[PBEsol, from the optical spectrum] Ni2BaSb2 (space group I4/mmm), wavelength: 633, thickness: 10: intraband plasma frequency = 4.22 eV
[BEEF-vdW against the same mixture] ordered ScHf1.5Ti3.5N6 (space group P4/mmm), compare: mixture: E(compound) − E(competing-phase mixture) in BEEF-vdW = 47 meV/atom
[r2SCAN] Be3Na2O4 (space group C2): formation energy per atom = -2.43 eV/atom
[r2SCAN] PdAsH (space group P42/mmc): net magnetic moment μ = 0.00 Bohr magnetons per atom
[r²SCAN+rVV10] YTlTe2 (space group R-3m): minimum optical vibrational frequency = 46 cm-1, max. Gamma-point phonon frequency (incl. LO/TO splitting) = 195 cm-1
[r2SCAN] SnTaS2 (space group P63/mmc): theoretical density = 7.18 g cm⁻³, cohesive energy (E_coh) = 5.23 eV/atom, DOS at E_F = 0.25 per eV per atom; vs measured: density = 7.31 g/cm³ (density from cell, neutron powder diffraction)
[r²SCAN+rVV10] NO2F6Cl (space group Cm): theoretical density = 2.45 g cm⁻³, ΔE vs. competing phases = 4 meV/atom, cohesive energy (E_coh) = 2.35 eV/atom
[r²SCAN+D4] Si3OCl4 (space group P21/m): net magnetic moment μ = 0.00 Bohr magnetons per atom